DFT results

DFT-PBEsol run on amorphous SiO2 with 4.1 OH/nm², band of the bend of CH bonded to two C and Ru (mixed with the C-C stretch of CH bonded to two C and Ru; the highest in wavenumber of 3 such; 2 modes per cell) at the reacting site before the step O-H* + O-Ru(EtCp)* → (O)2Ru* + EtCpH (earlier: Ru(EtCp)(dmpd) binds at O-H and loses dmpd as Hdmpd; dmpd = 2,4-dimethylpentadienyl), simulation cell of 1.5 nm² (remark: such values missed their lab check in r2SCAN+rVV10; one small patch, and a learned potential made the glass) finished: harmonic wavenumber (intensity-weighted mean) = 1193 cm-1